First-principles data

the gas-phase dissociative ionization e⁻ + Hf(EtCp)(NMe2)2 → Hf(NMe2)2⁺ + EtCp + 2 e⁻ by PBE0-D3(BJ)//ωB97X-D3(BJ) (remark: not checked against measurements) -> thermochemical threshold at 0 K 9.84 eV
low-cristobalite SiO$_2$ (101) facet terminated by single silanols at 4.9/nm², O atom (in C13H17HfO4; bonded to 2 O) of the adsorbed product of the step O-Hf(MeCp)2(OMe)* + O3 → O-Hf(MeCp)(OMe)(MeCpO3)* (earlier: Hf(MeCp)2Me(OMe) binds at O-H and loses Me as CH4), θ = 0.61 nm⁻² by HSE06 ΔSCF on r2SCAN+rVV10 geometries (remark: its lab check passed, but had no case like this; the product may have lower forms; less sure, as electrons probably drifted into a level that the hole pulls down) -> E$_B$(O 1s) (adsorbate-free surface E$_{vac}$ = 0, calibrated to one experimental line) 540.36 eV, O 1s binding energy shift relative to the substrate peak 2.41 eV